First-principles data

Pb2GeO6 in Pbcn, no. 60 by r²SCAN -> shear modulus of elasticity 72 GPa, elastic modulus (E) 188 GPa
ScCuO3 in Pnma, no. 62 by r²SCAN -> crystallographic density Dx 5.32 g/cm³, crystal binding energy relative to isolated atoms 5.46 eV atom⁻¹